DFT results

At the r2SCAN level, an O atom (bonded to 2 Ga and 1 Zn; 4.00 Å from the defect) at an O vacancy (charge 0; the missing O was bonded to 1 In, 1 Ga and 1 Zn; nearest metals Ga at 1.5 Å, In at 1.6 Å, Zn at 2.2 Å, Ga at 3.3 Å and Ga at 3.6 Å) in amorphous oxide with a metal composition of In:Ga:Zn = 1:4:1 (remark: not checked against measurements; a learned potential made the glass; with the core hole its sign may differ) shows an O 1s binding energy shift without final-state effects, relative to the O average in the defect-free film of 0.08 eV and a change in the atom's initial-state O 1s binding energy on introducing the defect of -0.10 eV.
At the r2SCAN level, an O atom (bonded to 2 Ga and 1 Zn; 2.84 Å from the defect) at an O vacancy (charge +2; the missing O was bonded to 1 Ga and 3 Zn; nearest metals Zn at 2.2 Å, Ga at 2.3 Å, Zn at 2.5 Å, Zn at 2.6 Å and Ga at 3.1 Å) in amorphous In-Ga-Zn oxide (In:Ga:Zn = 1:3:6) (remark: not checked against measurements; a learned potential made the glass; includes a lasting rearrangement of the glass; without the cell's charged background, about 0.2 eV higher per unit of positive charge; with the core hole its sign may differ) shows an O 1s binding energy shift without final-state effects, relative to the O average in the defect-free film of 0.70 eV and a change in the atom's initial-state O 1s binding energy on introducing the defect of 0.16 eV.